* bare tungsten(110), reaction HfCp(NMe2)3 → C11H22HfN3* + H* (by C-H scission; HfCp(NMe2)3 = (cyclopentadienyl)tris(dimethylamido)hafnium) at a full inhibitor layer of ethanol (bound by EtOH → C2H5O* + ½ H2; 6.7 per nm²), less one molecule per cell,, 1.48 nm² cell: optB88-vdW//r²SCAN+rVV10 (remark: not checked against measurements; the inhibitors move aside, over an unknown barrier; the reference layer relaxed to a lower form) transition-state level, with the zero of energy at the separated reactants 1.52 eV, shift of the transition-state energy by the inhibitor, inhibited less uninhibited surface, each at its best site 4.04 eV
* methyl-terminated amorphous SiO$_2$ with residual OH (2.8 Si-CH$_3$ and 1.4 OH per nm²), a model of SiOCH, reaction O-H* + Ru(PhEt)(Et-chd) → O-Ru(PhEt)(Et-chd·H)* (Ru(PhEt)(Et-chd) = (1-ethyl-1,4-cyclohexadiene)(ethylbenzene)ruthenium) at a full inhibitor layer of (dimethylamino)trimethylsilane (bound by SiMe3(NMe2) + H* → SiC3H9* + C2H7N; 0.7 per nm²), 1.45 nm² cell: rev-vdW-DF2//r²SCAN+rVV10 (remark: not checked against measurements; a spectator ligand has slipped on or left its metal; one patch of a glass that a learned potential made; the slab may have a lower form) transition-state level, with the zero of energy at the separated reactants 1.43 eV, shift of the transition-state energy by the inhibitor, inhibited less uninhibited surface, each at its best site 0.88 eV
* bare ruthenium(0001), reaction Ru(PhEt)(Et-chd) → Ru(PhEt)* + Et-chd* (Ru(PhEt)(Et-chd) = (1-ethyl-1,4-cyclohexadiene)(ethylbenzene)ruthenium) at a full inhibitor layer of trimethoxy(propyl)silane (bound by Si(nPr)(OMe)3 → SiC6H15O3* + ½ H2; 1.9 per nm²), 1.57 nm² cell: optB88-vdW//r²SCAN+rVV10 (remark: not checked against measurements; a higher saddle may lie on the way; from a constrained structure, not a true saddle; the inhibitors move aside, over an unknown barrier) transition-state level, with the zero of energy at the separated reactants 2.12 eV, activation energy from the adsorbed state 3.18 eV, shift of the transition-state energy by the inhibitor, inhibited less uninhibited surface, each at its best site 3.94 eV
* amorphous HfO2 with 6.7 OH per nm², reaction O-[C4H12NSi]* + Hf(MeCp)2Me(OMe) → O-Hf(MeCp)2(OMe)* + [C4H12NSi]Me (Hf(MeCp)2Me(OMe) = methoxo(methyl)bis(methylcyclopentadienyl)hafnium) at a full inhibitor layer of bis(dimethylamino)dimethylsilane (bound by SiMe2(NMe2)2 + H* → SiC4H12N* + C2H7N; 1.7 per nm²), 1.19 nm² cell: optB88-vdW//r²SCAN+rVV10 (remark: not checked against measurements; from a constrained structure, not a true saddle; one patch of a glass that a learned potential made; other bonds change too) transition-state level, with the zero of energy at the separated reactants 2.96 eV, activation energy from the adsorbed state 3.93 eV
* bare molybdenum(110), reaction [C4H9S]* + MoCl5 → Cl* + [C4H9S]MoCl4* at a full inhibitor layer of butanethiol (bound by BuSH → C4H9S* + ½ H2; 5.9 per nm²), 1.54 nm² cell: r²SCAN+rVV10 (remark: not checked against measurements; from a constrained structure, not a true saddle; the top may be a constrained point on the way into the layer) transition-state level, with the zero of energy at the separated reactants 0.87 eV
* amorphous TiO2 with 4.1 OH per nm², reaction O-[C5H13O2Si]* + Hf(NMe2)4 → O-Hf(NMe2)3* + [C5H13O2Si]NMe2 (Hf(NMe2)4 = tetrakis(dimethylamido)hafnium) at a full inhibitor layer of trimethoxy(propyl)silane (bound by Si(nPr)(OMe)3 + H* → SiC5H13O2* + CH4O; 2.0 per nm²), 1.46 nm² cell: HSE06-D3(BJ)//r²SCAN+rVV10 (remark: not checked against measurements; from a constrained structure, not a true saddle; one patch of a glass that a learned potential made) transition-state level, with the zero of energy at the separated reactants 0.08 eV, activation energy from the adsorbed state 1.04 eV
* Si$_3$N$_4$ in non-crystalline form, reaction Si-N + NH3 → Si-NH2 + H-N of one molecule with one Si-N bond, at one 1.8 Å bond picked for a low transition state, with the attacked Si bonded to 4 N, and the leaving N to 3 Si at angles of 114° and 115° to the bond: rev-vdW-DF2 on r²SCAN+rVV10 geometries (remark: barely checked against measurements; a learned potential made the glass; other bonds change too; probably about 0.2 eV too low, to judge by coupled cluster on molecules; the attacked bond doesn't fully break) transition-state energy relative to the gas-phase molecule and pristine glass 0.94 eV
* amorphous hydrogenated silicon carbonitride (a-SiCN:H) containing 39 at.% hydrogen (Si$_{36}$N$_{22}$C$_{28}$H$_{54}$ model), reaction Si-C + HBr → Si-Br + H-C of one molecule with one Si-C bond, at one 1.87 Å bond picked for a low product, with the attacked Si bonded to 1 H, 1 N and 2 C, and the leaving C to 4 Si at angles of 104°, 108° and 129° to the bond: rev-vdW-DF2 on r²SCAN+rVV10 geometries (remark: barely checked against measurements; the glass is a bond-switching model; probably about 0.2 eV too low, to judge by coupled cluster on molecules; the highest of 2 saddles) transition-state energy relative to the gas-phase molecule and pristine glass 0.91 eV, activation energy relative to the molecule's lowest-energy state next to the bond 1.35 eV
* hydroxylated monoclinic ZrO2(-111), with 4.5 bridging OH per nm², reaction [C2H3O2]* + MoCl5 → Cl* + [C2H3O2]MoCl4* at a full inhibitor layer of acetic acid (bound by AcOH + OH* → C2H3O2* + H2O; 4.5 per nm²), less one molecule per cell,, 1.33 nm² cell: rev-vdW-DF2//r²SCAN+rVV10 (remark: not checked against measurements; from a constrained structure, not a true saddle; the true top may be higher) transition-state level, with the zero of energy at the separated reactants -0.81 eV
* a-Al$_2$O$_3$ slab with 7.2 surface OH per nm², reaction O-H* + Ru(EtCp)2 → O-Ru(EtCp)* + EtCpH (Ru(EtCp)2 = bis(ethylcyclopentadienyl)ruthenium) at a full inhibitor layer of (dimethylamino)trimethylsilane (bound by SiMe3(NMe2) + H* → SiC3H9* + C2H7N; 2.7 per nm²), less one molecule per cell,, 1.11 nm² cell: rev-vdW-DF2//r²SCAN+rVV10 (remark: not checked against measurements; an unconfirmed saddle; one patch of a glass that a learned potential made; the slab has a lower form) transition-state level, with the zero of energy at the separated reactants 2.03 eV, activation energy from the adsorbed state 2.86 eV, shift of the transition-state energy by the inhibitor, inhibited less uninhibited surface, each at its best site 1.09 eV
* bare TiN(100), reaction [C4H7O]* + HfCl4 → Cl* + [C4H7O]HfCl3* at a full inhibitor layer of butanal (bound by butanal → C4H7O* + ½ H2; 5.6 per nm²), less one molecule per cell,, 1.78 nm² cell: optB88-vdW//r²SCAN+rVV10 (remark: not checked against measurements; from a constrained structure, not a true saddle; the top may be a constrained point on the way into the layer) transition-state level, with the zero of energy at the separated reactants -0.39 eV
* bare copper(111), reaction Hf(OiPr)4 → C12H27HfO4* + H* (by C-H scission; Hf(OiPr)4 = tetraisopropoxohafnium) at a full inhibitor layer of butanethiol (bound by BuSH → C4H9S* + ½ H2; 6.1 per nm²), 1.48 nm² cell: optB88-vdW//r²SCAN+rVV10 (remark: not checked against measurements; a surface atom is drawn up, over an unknown barrier; from a constrained structure, not a true saddle) transition-state level, with the zero of energy at the separated reactants 2.46 eV, activation energy from the adsorbed state 3.49 eV, shift of the transition-state energy by the inhibitor, inhibited less uninhibited surface, each at its best site 3.16 eV
* amorphous SiOCN network in which 11% of the atoms are hydrogen (simulation cell Si$_{40}$O$_{40}$N$_{18}$C$_{10}$H$_{14}$), reaction Si-N + H2 → Si-H + H-N of one molecule with one Si-N bond, at one 1.73 Å bond picked for a low transition state, with the attacked Si bonded to 2 O, 1 N and 1 C, and the leaving N to 3 Si at angles of 107° and 135° to the bond: r²SCAN on r²SCAN+rVV10 geometries (remark: barely checked against measurements; the glass is a bond-switching model; probably about 0.2 eV too low, to judge by coupled cluster on molecules; the highest of 2 saddles; the attacked bond doesn't fully break) transition-state energy relative to the gas-phase molecule and pristine glass 2.13 eV, activation energy relative to the molecule's lowest-energy state next to the bond 2.16 eV
* wurtzite CoO(0001) with 5.7 bridging OH per nm² (a model of cobalt's native oxide), reaction [C2H3O2]* + Hf(NMe2)4 → NMe2* + [C2H3O2]Hf(NMe2)3* (Hf(NMe2)4 = tetrakis(dimethylamido)hafnium) at a full inhibitor layer of acetic acid (bound by AcOH + OH* → C2H3O2* + H2O; 5.7 per nm²), less one molecule per cell,, 1.40 nm² cell: HSE06-D3(BJ)//r²SCAN+rVV10 (remark: not checked against measurements; other bonds change too; the top may be a constrained point on the way into the layer) transition-state level, with the zero of energy at the separated reactants 1.59 eV